Relaxed structures from a DFT study of interstitial O near the interface of amorphous Al2O3 on amorphous SiO2

They can include metastable forms and reference structures, such as a clean host or a free molecule. Learned potentials proposed many of the starting structures, and made any amorphous part.

A periodic cell (Al52O149Si35, charge +2, net moment 2 μB), relaxed in r2SCAN:
236
Lattice="11 0 0 0 11 0 0 0 24.3453" pbc="T T T"
Al 5.442 0.989 0.081
Al 2.53 2.778 0.061
O 0.959 2.021 0.222
O 2.881 6.117 0.275
Si 7.037 7.449 0.276
O 3.848 8.911 0.256
O 4.204 2.218 0.373
Si 8.911 5.218 0.397
Al 6.163 4.815 0.584
O 2.291 10.761 0.734
Al 10.531 2.902 0.813
Al 0.552 0.447 0.991
O 7.754 4.337 1.202
O 6.025 6.522 1.204
Al 9.859 7.797 1.184
O 8.082 8.326 1.195
O 9.771 1.388 1.299
O 1.723 8.208 1.533
O 9.538 6.088 1.64
Al 3.74 10.175 1.589
O 5.151 0.241 1.709
O 2.632 3.519 1.694
Al 2.334 6.562 1.875
O 5.473 4.092 2.003
Al 4.216 2.92 2.107
O 10.903 3.598 2.383
Al 8.588 1.236 2.596
O 10.466 8.56 2.592
O 7.534 10.835 2.74
O 0.536 10.918 2.69
O 1.199 5.599 2.808
Al 7.432 9.094 2.817
Al 5.409 6.805 2.925
O 5.824 8.476 2.91
Al 1.204 9.271 2.903
O 7.147 2.27 3.038
Al 7.154 4.113 3.02
Al 10.328 5.203 2.976
Al 1.564 3.739 3.094
Al 5.962 0.877 3.237
O 3.638 6.579 3.159
O 3.046 9.896 3.172
O 4.448 2.018 3.605
O 8.768 4.437 3.711
O 1.663 2.071 3.881
O 6.318 5.602 3.935
Al 0.309 0.989 4.082
O 9.557 1.369 4.057
O 8.373 8.362 4.085
O 10.217 6.275 4.346
Al 10.181 8.008 4.33
O 2.792 4.141 4.353
O 0.954 8.579 4.507
O 5.564 10.841 4.649
Al 3.049 5.817 4.732
Al 3.864 10.324 4.666
Al 3.155 2.391 4.949
Al 9.135 5.201 5.35
Al 9.354 2.314 5.536
O 10.896 3.122 5.53
O 0.242 10.928 5.547
O 2.989 0.572 5.588
O 3.564 8.835 5.597
Al 6.211 5.956 5.768
Al 7.883 8.225 5.799
O 4.378 5.768 5.85
Al 1.876 8.371 5.945
O 8.012 6.395 6.034
O 1.972 6.619 6.05
O 8.385 3.67 6.099
O 6.107 7.747 6.138
O 7.981 10.036 6.106
Al 6.518 0.044 6.202
O 9.836 8.34 6.191
O 6.57 1.701 6.525
Al 9.7 10.391 6.508
Al 1.624 0.168 6.626
O 3.485 3.015 6.663
O 10.334 5.442 6.716
O 9.422 1.181 6.86
Al 4.737 8.556 6.87
O 6.072 4.611 7.024
Al 10.96 3.867 7.079
Al 7.088 3.186 7.159
Al 4.309 4.57 7.27
O 5.608 10.024 7.253
O 1.709 9.511 7.354
Al 9.789 6.877 7.597
Al 1.78 5.958 7.703
O 1.277 1.45 7.755
O 1.514 4.237 7.752
O 10.165 10.427 8.246
Al 2.511 2.802 8.255
Al 10.507 1.273 8.393
O 10.122 3.073 8.436
O 3.428 5.865 8.374
O 0.459 6.937 8.445
O 8.779 8.095 8.54
O 4.013 8.741 8.511
O 8.713 5.662 8.739
O 7.335 3.28 8.96
O 4.234 3.622 8.975
Al 2.45 9.374 9.011
Al 5.726 9.608 8.993
Al 8.956 9.678 9.282
O 7.341 10.365 9.344
Al 8.962 4.019 9.37
Al 7.741 6.971 9.4
O 6.216 7.893 9.599
O 5.078 0.132 9.703
Al 5.817 3.625 9.846
O 1.94 2.695 9.956
O 2.449 10.848 9.959
Al 3.727 5.31 10.149
O 10.85 1.013 10.233
Al 0.637 6.916 10.213
O 1.687 5.443 10.326
O 1.891 8.199 10.307
O 5.602 5.272 10.392
Al 6.686 0.637 10.518
Al 1.593 1.195 10.829
O 8.302 1.247 10.921
O 9.766 4.149 10.915
O 9.51 9.874 10.902
O 5.909 2.403 11.131
O 7.769 6.712 11.132
O 3.98 6.841 11.123
Al 4.051 10.845 11.099
Al 5.851 6.96 11.199
O 10.298 7.282 11.171
Si 9.644 0.424 11.252
Al 1.526 3.858 11.279
Si 2.949 7.996 11.607
O 3.313 4.121 11.698
O 3.728 9.322 11.83
O 5.818 10.918 11.944
O 3.071 0.966 12.07
Si 9.034 7.086 12.138
O 0.944 2.391 12.232
O 7.586 3.972 12.28
Si 9.155 4.304 12.408
O 0.933 5.108 12.471
Si 6.434 2.941 12.628
O 5.981 7.775 12.74
O 10.156 0.666 12.768
O 2.045 7.454 12.825
O 9.277 5.772 13.044
O 8.552 8.257 13.127
Si 3.713 3.998 13.293
Si 10.784 2.035 13.365
O 5.311 3.855 13.357
Si 6.09 0.225 13.514
O 6.863 1.669 13.532
O 9.794 3.278 13.452
Si 1.7 6.069 13.585
Si 3.23 1.087 13.709
Si 7.048 8.388 13.772
O 3.101 2.676 14.015
O 3.059 5.292 14.036
O 6.864 9.982 14.139
O 4.644 0.489 14.185
O 2.111 0.197 14.436
O 0.643 6.339 14.731
O 0.195 1.792 14.895
O 6.978 7.604 15.181
Si 1.05 0.612 15.592
O 0.16 10.36 16.026
Si 10.959 6.458 16.19
O 9.766 5.38 16.383
O 10.382 7.946 16.433
Si 6.827 7.758 16.775
O 1.829 1.187 16.864
O 7.076 9.347 17.129
O 1.133 6.178 17.245
O 5.364 7.24 17.229
Si 10.677 9.345 17.187
O 7.763 6.657 17.503
O 8.084 1.134 17.553
O 1.724 3.643 17.714
Si 8.798 5.444 17.696
O 8.15 3.943 17.922
O 3.175 8.299 17.898
Si 7.908 10.507 17.939
O 9.404 9.932 17.961
Si 1.925 2.116 18.162
Si 1.863 5.16 18.242
O 3.408 5.64 18.253
Si 4.179 7.077 18.276
O 0.753 9.161 18.364
Si 8.043 2.444 18.573
O 3.386 1.931 18.845
O 9.727 5.987 18.919
Si 2.215 9.027 18.969
O 0.848 1.589 19.283
O 6.672 2.191 19.432
O 2.792 10.456 19.393
O 7.173 10.571 19.38
O 9.213 2.371 19.723
O 1.113 5.206 19.692
O 4.639 7.237 19.845
Si 3.441 0.793 19.999
Si 6.468 0.768 20.204
Si 10.648 5.692 20.208
O 2.226 8.081 20.294
O 4.919 0.494 20.456
Si 0.921 1.359 20.897
O 9.758 4.644 21.04
Si 3.564 7.546 21.02
Si 9.608 3.071 21.14
O 2.514 1.308 21.256
O 10.891 6.845 21.288
O 0.297 10.998 21.512
O 0.061 2.52 21.609
O 7.089 0.722 21.671
O 3.238 6.206 21.889
O 4.212 8.655 21.987
O 9.886 9.002 22.206
O 8.482 2.812 22.277
Si 10.936 7.797 22.561
Si 10.352 10.447 22.7
Si 7.919 1.406 22.84
O 1.448 8.289 22.894
O 9.175 0.437 23.114
O 2.542 3.933 23.125
O 5.673 4.021 23.219
Si 3.121 5.39 23.238
Si 4.867 9.194 23.331
O 5.073 10.758 23.314
O 4.907 5.094 23.585
O 6.249 8.358 23.598
O 7.839 6.184 23.901
O 10.369 7.231 23.978
O 7.02 1.635 24.159
O 9.954 4.194 24.151
O 0.117 10.177 24.16
Al 1.909 9.14 24.319

A periodic cell (Al52O149Si35, net moment 2 μB), relaxed in r2SCAN:
236
Lattice="11 0 0 0 11 0 0 0 24.3453" pbc="T T T"
O 3.458 1.117 0.142
Al 5.354 1.155 0.134
Al 2.459 2.577 0.068
Al 2.109 8.708 0.077
O 0.804 1.965 0.204
O 3.844 9.204 0.179
Si 6.977 7.492 0.273
O 2.959 6.069 0.385
Si 8.728 5.244 0.477
Al 5.828 4.407 0.661
Al 10.422 2.907 0.768
O 1.68 10.293 0.811
Al 0.165 0.364 0.852
O 5.148 2.795 0.853
O 9.559 1.451 1.247
Al 9.784 7.802 1.167
O 8.04 8.399 1.197
O 7.519 4.427 1.271
O 5.962 6.782 1.308
Al 3.434 10.688 1.314
O 5.127 0.254 1.717
O 2.66 3.288 1.724
O 9.469 6.092 1.681
O 1.819 8.009 1.674
Al 2.407 6.422 1.987
O 10.891 3.57 2.338
Al 4.266 3.177 2.396
O 5.288 4.624 2.403
O 10.468 8.613 2.502
O 0.304 0.016 2.648
Al 8.499 1.299 2.616
Al 1.215 9.408 2.691
Al 7.473 9.12 2.795
O 7.487 10.868 2.777
O 1.222 5.478 2.886
Al 10.365 5.203 2.969
Al 5.396 6.452 2.98
O 5.896 8.256 3.025
O 2.968 10.194 3.007
O 7.074 2.356 3.063
Al 1.548 3.639 3.082
Al 7.195 4.196 3.139
Al 5.9 0.903 3.2
O 3.636 6.556 3.309
O 4.472 2.043 3.716
O 8.849 4.426 3.735
O 1.613 2.061 3.987
Al 0.219 1.01 4.063
O 9.476 1.445 4.075
O 6.535 5.632 4.148
O 8.402 8.428 4.082
O 2.885 4.087 4.284
O 10.205 6.351 4.305
Al 10.234 8.1 4.266
O 0.99 8.685 4.391
Al 3.799 10.387 4.541
O 5.536 10.816 4.607
Al 3.047 5.765 4.814
Al 3.158 2.375 5.011
Al 9.153 5.279 5.356
Al 9.319 2.393 5.546
O 10.859 3.211 5.518
O 3.558 8.886 5.487
O 0.211 10.983 5.54
O 2.999 0.58 5.605
Al 7.928 8.295 5.805
O 4.426 5.727 5.861
Al 6.26 6.008 5.899
Al 1.869 8.396 5.852
O 8.353 3.753 6.108
O 1.993 6.647 6.082
O 6.12 7.805 6.138
O 7.969 10.1 6.096
Al 6.489 0.091 6.161
O 8.095 6.497 6.164
O 9.873 8.443 6.152
O 6.57 1.753 6.492
Al 9.695 10.442 6.488
Al 1.608 0.188 6.607
O 3.504 3.031 6.684
O 10.352 5.488 6.701
Al 4.714 8.643 6.792
O 9.411 1.246 6.861
Al 10.979 3.922 7.081
O 6.106 4.675 7.146
Al 7.091 3.217 7.191
O 5.593 10.086 7.233
Al 4.33 4.589 7.316
O 1.71 9.521 7.3
Al 9.768 6.901 7.59
O 1.272 1.479 7.739
O 1.547 4.272 7.702
Al 1.815 5.998 7.8
O 10.153 10.469 8.224
Al 2.51 2.838 8.275
Al 10.506 1.314 8.385
O 10.134 3.124 8.431
O 3.5 5.888 8.363
O 4.005 8.765 8.449
O 0.432 6.973 8.455
O 8.755 8.124 8.516
O 8.723 5.688 8.775
O 7.349 3.281 8.991
O 4.237 3.611 8.987
Al 2.432 9.38 8.975
Al 5.716 9.61 8.965
Al 8.945 9.707 9.249
O 7.329 10.389 9.313
Al 8.972 4.043 9.393
Al 7.747 7.003 9.426
O 6.217 7.922 9.629
O 5.06 0.108 9.709
Al 5.81 3.644 9.867
O 2.426 10.854 9.942
O 1.904 2.741 9.957
O 10.829 1.024 10.214
Al 3.678 5.344 10.159
O 1.725 5.461 10.229
Al 0.657 6.888 10.234
O 1.892 8.213 10.281
O 5.594 5.285 10.419
Al 6.668 0.629 10.521
Al 1.584 1.236 10.818
O 8.288 1.223 10.937
O 9.781 4.147 10.934
O 9.504 9.861 10.87
O 5.904 2.389 11.125
O 3.993 6.883 11.119
Al 4.022 10.818 11.092
Si 9.641 0.408 11.24
O 7.771 6.74 11.157
Al 5.847 6.967 11.235
O 10.307 7.251 11.204
Al 1.488 3.955 11.306
Si 2.911 7.987 11.613
O 3.311 4.146 11.694
O 3.66 9.331 11.885
O 5.812 10.885 11.942
O 3.097 0.999 12.028
O 0.932 2.35 12.215
Si 9.043 7.069 12.174
O 7.588 3.957 12.264
Si 9.168 4.278 12.431
Si 6.43 2.933 12.623
O 0.899 4.927 12.665
O 10.162 0.618 12.754
O 1.98 7.362 12.756
O 5.996 7.732 12.818
O 9.249 5.745 13.077
O 8.558 8.23 13.187
Si 10.783 2 13.347
Si 3.701 4.009 13.288
O 5.303 3.836 13.351
Si 6.072 0.21 13.509
O 6.846 1.653 13.526
O 9.728 3.189 13.452
Si 1.662 5.979 13.585
Si 3.216 1.089 13.668
Si 7.057 8.375 13.842
O 3.091 2.67 14.001
O 3.099 5.309 14.048
O 4.62 0.477 14.17
O 6.852 9.98 14.158
O 2.075 0.159 14.327
O 0.75 6.428 14.815
O 0.176 1.738 14.885
O 7.002 7.682 15.306
Si 1.078 0.574 15.542
O 0.212 10.361 16.122
Si 0.068 6.467 16.258
O 9.865 5.397 16.44
O 10.454 7.939 16.532
O 1.993 1.183 16.706
Si 6.884 7.751 16.915
O 1.197 6.117 17.344
Si 10.735 9.336 17.283
O 5.464 7.112 17.367
O 7.091 9.33 17.377
O 8.203 1.096 17.542
O 7.896 6.68 17.584
O 1.654 3.545 17.713
Si 8.913 5.447 17.757
O 8.27 3.937 17.883
O 3.158 7.984 17.881
Si 1.906 2.005 18.076
O 9.463 9.899 18.084
Si 7.984 10.525 18.091
Si 1.893 5.033 18.297
O 3.476 5.414 18.313
Si 4.233 6.864 18.354
O 0.822 9.105 18.439
Si 8.062 2.447 18.503
O 3.303 1.861 18.88
Si 2.312 8.851 18.934
O 0.781 1.291 19.036
O 9.8 5.903 19.044
O 6.541 2.27 19.073
O 3.063 10.258 19.057
O 7.312 10.794 19.559
O 9.085 2.317 19.788
O 1.161 5.048 19.751
Si 3.423 0.583 19.874
O 4.652 7.088 19.92
Si 6.388 1.027 20.116
Si 10.716 5.533 20.331
O 2.306 8.042 20.342
O 4.918 0.465 20.363
Si 0.805 1.104 20.667
O 2.341 0.766 21.085
O 9.761 4.494 21.131
Si 3.619 7.474 21.126
Si 9.747 2.904 21.162
O 10.78 0.016 21.253
O 0.318 2.508 21.279
O 6.766 1.652 21.54
O 0.071 6.601 21.458
O 4.261 8.717 21.955
O 9.899 8.755 21.988
O 3.318 6.217 22.089
Si 9.892 10.298 22.413
O 8.355 10.807 22.431
O 9.034 2.323 22.495
Si 0.01 7.735 22.58
Si 7.79 1.295 22.716
O 1.468 8.362 22.89
O 5.319 10.866 23.223
O 2.819 3.845 23.304
Si 4.928 9.32 23.273
Si 3.532 5.291 23.415
O 5.144 5.121 23.625
O 6.25 8.428 23.576
O 7.897 6.331 23.935
O 10.415 10.437 23.926
O 10.486 7.307 24.048
O 7.078 1.487 24.137
O 9.746 4.217 24.21

A periodic cell (Al52O149Si35, charge +1, net moment 1 μB), relaxed in r2SCAN:
236
Lattice="11 0 0 0 11 0 0 0 24.3453" pbc="T T T"
O 0.623 2.181 0.059
Al 5.52 1.188 0.161
O 3.836 9.204 0.167
O 2.91 6.378 0.286
Si 6.92 7.617 0.296
Si 8.556 5.316 0.526
Al 5.689 4.361 0.627
Al 10.243 2.97 0.745
Al 0.28 0.559 0.828
O 4.965 2.761 0.773
O 2.254 0.398 0.872
Al 9.757 7.818 1.199
O 8.022 8.473 1.231
O 9.588 1.406 1.273
O 7.336 4.504 1.323
O 5.844 6.979 1.321
Al 3.6 10.415 1.518
O 1.852 8.18 1.6
O 5.084 0.32 1.706
O 2.509 3.308 1.668
O 9.322 6.138 1.724
Al 2.331 6.509 2.032
O 4.945 4.739 2.211
Al 4.106 3.199 2.338
O 10.773 3.586 2.316
O 0.465 10.887 2.523
Al 8.466 1.269 2.604
O 10.484 8.499 2.594
O 1.113 5.517 2.72
O 7.418 10.869 2.808
Al 10.277 5.219 2.949
Al 5.272 6.445 2.941
Al 7.422 9.112 2.861
Al 1.162 9.251 2.86
O 7.041 2.359 3.04
Al 1.422 3.647 3.052
O 5.83 8.265 3.087
O 2.981 9.983 3.102
Al 7.206 4.178 3.169
Al 5.84 0.951 3.254
O 3.512 6.625 3.36
O 4.41 2.102 3.678
O 8.814 4.416 3.739
O 1.547 2.035 3.92
Al 0.241 0.89 3.972
O 9.52 1.395 4.016
O 6.378 5.53 4.052
O 8.381 8.392 4.105
O 2.732 4.115 4.255
O 10.236 6.27 4.354
Al 10.189 8.001 4.356
O 0.974 8.562 4.496
Al 3.78 10.309 4.646
O 5.482 10.826 4.624
Al 2.977 5.756 4.88
Al 3.07 2.38 4.976
Al 9.182 5.199 5.397
Al 9.371 2.378 5.494
O 10.829 3.325 5.476
O 0.196 10.901 5.476
O 2.931 0.561 5.567
O 3.528 8.828 5.587
O 4.396 5.678 5.842
Al 6.228 5.939 5.845
Al 7.886 8.222 5.833
O 8.021 6.405 6.039
Al 1.846 8.332 5.981
O 8.332 3.676 6.072
O 7.942 10.052 6.092
Al 6.466 0.043 6.188
O 1.972 6.596 6.198
O 6.087 7.738 6.165
O 9.829 8.372 6.194
O 6.538 1.699 6.506
Al 9.661 10.418 6.481
Al 1.559 0.163 6.597
O 3.459 3.011 6.634
O 9.45 1.226 6.798
O 10.303 5.489 6.784
Al 4.699 8.556 6.874
Al 10.982 3.93 7.087
O 6.091 4.612 7.09
Al 7.083 3.166 7.176
O 5.572 10.024 7.245
Al 4.324 4.54 7.302
O 1.669 9.526 7.346
O 1.245 1.469 7.709
O 1.55 4.248 7.715
Al 9.795 6.908 7.674
Al 1.828 5.952 7.973
O 10.117 10.466 8.214
Al 2.514 2.808 8.262
Al 10.492 1.308 8.378
O 10.108 3.109 8.409
O 3.559 5.859 8.379
O 0.431 7.006 8.505
O 8.722 8.124 8.529
O 3.972 8.756 8.504
O 8.684 5.695 8.786
O 4.255 3.537 8.932
O 7.343 3.271 8.972
Al 2.411 9.403 9.017
Al 5.699 9.62 8.996
Al 8.923 9.71 9.263
O 7.314 10.402 9.313
Al 8.956 4.041 9.381
Al 7.71 7.003 9.44
O 6.192 7.933 9.647
O 5.051 0.13 9.706
Al 5.801 3.637 9.841
O 1.894 2.751 9.938
O 2.42 10.885 9.951
O 1.732 5.496 10.14
O 10.828 1.029 10.201
Al 3.704 5.374 10.181
Al 0.651 6.926 10.289
O 1.885 8.242 10.322
O 5.585 5.285 10.405
Al 6.665 0.655 10.519
Al 1.577 1.26 10.825
O 8.29 1.244 10.922
O 9.791 4.172 10.911
O 9.496 9.879 10.874
O 5.898 2.4 11.113
Al 4.025 10.854 11.1
Si 9.64 0.428 11.236
O 7.747 6.757 11.173
O 3.99 6.9 11.152
O 10.279 7.286 11.211
Al 1.475 3.979 11.265
Al 5.843 6.983 11.267
Si 2.92 8.022 11.643
O 3.296 4.177 11.662
O 3.677 9.363 11.89
O 5.814 10.913 11.941
O 3.093 1.032 12.026
O 0.926 2.394 12.197
O 7.588 3.977 12.218
Si 9.023 7.094 12.187
Si 9.164 4.304 12.406
Si 6.429 2.962 12.603
O 0.893 5.005 12.583
O 10.171 0.648 12.746
O 1.975 7.412 12.779
O 5.989 7.755 12.844
O 9.236 5.764 13.073
O 8.552 8.264 13.188
Si 10.781 2.038 13.335
O 5.299 3.879 13.311
Si 3.695 4.038 13.262
O 9.721 3.22 13.432
Si 6.073 0.245 13.509
O 6.843 1.691 13.517
Si 1.647 6.007 13.568
Si 3.217 1.123 13.666
Si 7.057 8.411 13.856
O 3.092 2.706 13.985
O 3.082 5.332 14.018
O 4.62 0.512 14.167
O 6.85 10.016 14.163
O 2.072 0.197 14.32
O 0.727 6.414 14.803
O 0.189 1.8 14.87
O 7.039 7.721 15.32
Si 1.074 0.625 15.529
O 0.179 10.42 16.08
Si 0.078 6.489 16.259
O 9.867 5.432 16.463
O 10.497 7.974 16.533
O 1.993 1.222 16.698
Si 6.907 7.787 16.924
O 1.219 6.134 17.332
O 5.478 7.142 17.339
Si 10.751 9.391 17.253
O 7.099 9.362 17.4
O 8.21 1.126 17.585
O 7.904 6.714 17.614
O 1.668 3.575 17.753
Si 8.924 5.481 17.784
O 3.158 8.012 17.83
O 8.296 3.967 17.933
Si 1.934 2.029 18.078
O 9.481 9.918 18.079
Si 8.004 10.547 18.114
Si 1.916 5.072 18.306
O 3.499 5.459 18.33
Si 4.244 6.912 18.318
O 0.877 9.239 18.385
Si 8.11 2.475 18.553
O 3.346 1.895 18.864
Si 2.356 8.937 18.865
O 0.823 1.291 19.038
O 3.197 10.294 18.999
O 9.819 5.947 19.064
O 6.617 2.305 19.191
O 7.361 10.79 19.602
Si 3.496 0.616 19.849
O 9.167 2.33 19.81
O 1.2 5.13 19.769
O 4.675 7.201 19.881
Si 6.468 1.027 20.187
Si 10.743 5.579 20.339
O 2.316 8.159 20.299
O 4.97 0.531 20.41
Si 0.868 1.113 20.666
O 2.402 0.75 21.054
O 9.827 4.515 21.146
Si 3.639 7.618 21.056
Si 9.841 2.927 21.169
O 10.836 0.057 21.302
O 0.415 2.537 21.269
O 0.057 6.649 21.481
O 6.89 1.552 21.636
O 4.253 8.839 21.942
O 3.341 6.374 22.054
O 9.935 8.816 22.113
O 9.146 2.369 22.524
Si 10.07 10.351 22.549
Si 0.014 7.743 22.635
Si 7.923 1.347 22.834
O 8.555 10.868 22.777
O 1.498 8.338 22.899
Si 4.941 9.459 23.237
O 2.694 4.059 23.304
Si 3.517 5.422 23.338
O 5.29 10.985 23.282
O 5.086 5.197 23.624
O 6.244 8.552 23.566
O 7.788 6.418 23.968
O 10.831 10.417 23.979
O 10.518 7.285 24.114
O 3.031 1.118 24.161
O 7.177 1.676 24.224
O 9.523 4.27 24.236
Al 2.271 2.75 24.328
Al 2.426 8.108 24.275

A periodic cell (Al52O149Si35, charge +1, net moment 1 μB), relaxed in r2SCAN:
236
Lattice="11 0 0 0 11 0 0 0 24.3453" pbc="T T T"
Al 5.46 1.02 0.096
O 0.892 2.02 0.179
Al 2.512 2.635 0.15
O 3.828 8.982 0.23
Si 7.001 7.482 0.277
O 4.204 2.232 0.394
Si 8.761 5.207 0.388
O 3.001 6.094 0.355
Al 5.915 4.859 0.631
Al 10.465 2.899 0.802
O 2.284 10.841 0.751
Al 0.497 0.454 1.021
O 7.553 4.386 1.151
O 5.944 6.581 1.187
Al 9.82 7.764 1.191
O 8.053 8.338 1.22
O 9.75 1.369 1.321
O 1.753 8.242 1.528
O 9.455 6.057 1.611
Al 3.724 10.203 1.605
O 5.148 0.255 1.71
O 2.568 3.448 1.709
Al 2.326 6.581 1.888
O 5.354 4.145 2.11
Al 4.167 2.916 2.164
O 10.858 3.583 2.367
Al 8.558 1.248 2.62
O 10.475 8.505 2.592
O 1.151 5.588 2.731
O 0.504 10.889 2.704
Al 7.41 9.101 2.839
O 7.514 10.845 2.763
Al 10.277 5.197 2.94
Al 5.36 6.84 2.949
O 5.793 8.507 2.929
Al 1.196 9.247 2.924
O 7.103 2.286 3.009
Al 7.088 4.146 3.014
Al 1.503 3.736 3.108
O 3.59 6.605 3.205
O 3.033 9.906 3.185
Al 5.938 0.878 3.257
O 4.413 1.994 3.63
O 8.72 4.438 3.669
O 1.627 2.059 3.881
O 6.312 5.651 3.917
Al 0.285 0.967 4.095
O 9.538 1.369 4.067
O 8.367 8.367 4.089
O 2.737 4.145 4.343
O 10.203 6.249 4.324
Al 10.173 7.983 4.341
O 0.955 8.544 4.524
Al 3.848 10.308 4.692
O 5.546 10.835 4.663
Al 3.019 5.81 4.783
Al 3.117 2.383 4.967
Al 9.115 5.187 5.338
O 10.875 3.148 5.51
O 2.959 0.559 5.589
Al 9.349 2.315 5.551
O 3.546 8.82 5.619
O 0.226 10.911 5.551
O 4.393 5.722 5.812
Al 6.203 5.954 5.762
Al 7.874 8.212 5.811
O 7.989 6.386 5.994
Al 1.859 8.339 5.988
O 8.356 3.66 6.065
O 1.98 6.598 6.13
O 7.971 10.027 6.112
Al 6.507 0.033 6.217
O 6.09 7.741 6.157
O 9.828 8.328 6.187
O 6.574 1.69 6.524
Al 9.687 10.385 6.517
Al 1.606 0.156 6.64
O 3.493 2.997 6.644
O 10.296 5.444 6.706
O 9.42 1.179 6.862
Al 4.718 8.539 6.901
O 6.083 4.607 7.015
Al 10.979 3.895 7.062
Al 7.085 3.179 7.161
Al 4.322 4.554 7.261
O 5.59 10.016 7.259
O 1.693 9.51 7.37
Al 9.813 6.876 7.62
O 1.546 4.232 7.699
O 1.271 1.453 7.751
Al 1.837 5.942 7.857
O 10.158 10.427 8.245
Al 2.521 2.809 8.268
O 3.544 5.867 8.336
Al 10.508 1.285 8.398
O 10.122 3.089 8.409
O 0.452 6.955 8.452
O 8.765 8.099 8.524
O 3.994 8.757 8.532
O 8.708 5.667 8.736
O 4.242 3.574 8.944
O 7.336 3.281 8.958
Al 2.429 9.392 9.034
Al 5.716 9.609 9.003
Al 8.948 9.677 9.28
O 7.335 10.373 9.337
Al 8.965 4.024 9.365
Al 7.736 6.973 9.395
O 6.215 7.899 9.589
O 5.067 0.123 9.715
Al 5.801 3.626 9.84
O 1.916 2.735 9.955
O 2.435 10.874 9.971
Al 3.695 5.342 10.14
O 10.837 1.019 10.223
O 1.748 5.458 10.164
Al 0.67 6.882 10.236
O 1.879 8.217 10.307
O 5.588 5.273 10.381
Al 6.677 0.639 10.525
Al 1.588 1.245 10.839
O 8.297 1.231 10.934
O 9.78 4.151 10.904
O 9.51 9.864 10.894
O 5.906 2.397 11.119
O 7.762 6.714 11.126
O 3.987 6.876 11.105
Al 4.033 10.839 11.11
Al 5.841 6.959 11.189
O 10.295 7.248 11.157
Si 9.647 0.414 11.251
Al 1.499 3.962 11.281
Si 2.924 7.992 11.62
O 3.313 4.158 11.684
O 3.677 9.335 11.872
O 5.813 10.909 11.948
O 3.095 0.996 12.069
Si 9.038 7.067 12.131
O 0.942 2.374 12.216
O 7.591 3.974 12.239
Si 9.17 4.291 12.402
Si 6.434 2.955 12.611
O 0.894 4.97 12.602
O 5.985 7.792 12.724
O 10.174 0.638 12.764
O 1.993 7.387 12.771
O 9.253 5.759 13.05
O 8.561 8.252 13.114
Si 10.788 2.028 13.343
O 5.309 3.868 13.335
Si 3.704 4.032 13.281
O 9.731 3.214 13.436
Si 6.093 0.234 13.51
O 6.86 1.681 13.521
Si 1.643 5.994 13.564
Si 3.245 1.115 13.703
Si 7.057 8.397 13.751
O 3.112 2.698 14.015
O 3.072 5.319 14.042
O 6.876 9.99 14.133
O 4.653 0.502 14.194
O 2.129 0.214 14.434
O 0.694 6.431 14.775
O 0.189 1.789 14.885
O 6.984 7.606 15.163
Si 1.067 0.633 15.581
O 0.203 10.381 16.075
Si 10.997 6.5 16.206
O 9.807 5.408 16.396
O 10.392 7.973 16.506
O 1.858 1.234 16.841
Si 6.854 7.77 16.753
O 7.132 9.358 17.09
O 5.392 7.271 17.235
Si 10.707 9.375 17.236
O 1.142 6.212 17.299
O 8.093 1.155 17.536
O 7.789 6.677 17.497
Si 8.82 5.461 17.687
O 1.744 3.668 17.766
O 8.14 3.966 17.884
O 3.209 8.332 17.928
Si 7.925 10.525 17.918
O 9.431 9.98 18.005
Si 1.944 2.127 18.157
Si 1.884 5.192 18.276
O 3.432 5.669 18.28
Si 4.214 7.103 18.289
O 0.78 9.192 18.424
Si 8.06 2.472 18.542
O 3.399 1.923 18.851
O 9.725 5.963 18.947
Si 2.244 9.024 19.017
O 0.868 1.558 19.265
O 7.124 10.579 19.326
O 6.718 2.208 19.446
O 2.828 10.443 19.484
O 9.262 2.438 19.66
O 1.14 5.235 19.733
O 4.697 7.252 19.853
Si 3.457 0.813 20.029
Si 6.49 0.778 20.198
Si 10.666 5.721 20.232
O 2.274 8.035 20.311
O 4.939 0.576 20.505
Si 0.919 1.339 20.877
Si 3.633 7.553 21.043
Si 9.614 3.091 21.106
O 9.817 4.662 21.095
O 2.509 1.355 21.27
O 10.881 6.904 21.283
O 0.314 10.979 21.504
O 7.161 0.65 21.641
O 0.052 2.497 21.581
O 3.384 6.243 21.982
O 4.245 8.726 21.959
O 8.453 2.811 22.193
O 9.873 9.017 22.248
Si 10.958 7.824 22.581
Si 10.362 10.463 22.708
Si 7.93 1.414 22.807
O 1.466 8.355 22.876
O 1.264 4.452 23.004
O 9.223 0.499 23.12
O 2.539 4.019 23.21
Si 4.864 9.266 23.319
O 5.057 10.832 23.296
Si 3.57 5.48 23.359
O 5.01 4.813 23.531
O 6.242 8.442 23.62
O 7.856 6.29 23.876
O 10.444 7.262 24.012
O 7.027 1.657 24.118
O 9.776 4.141 24.165
O 0.132 10.199 24.165
Al 1.897 9.194 24.32
